Calculated properties

CaSc2Te4 in I422, #97 was studied in PBEsol (remark: doubtful), where its total (electronic + ionic) dielectric constant equals 22.8.
Within PBEsol, Zn3S2Se in P63mc (at 8 GPa) is found to have a total (electronic + ionic) dielectric constant of 8.4.